Calculated properties

Li2ZrSiO5 (P4/nmm) by PBEsol → orientationally averaged effective hole mass (harmonic average) 1.513 m_e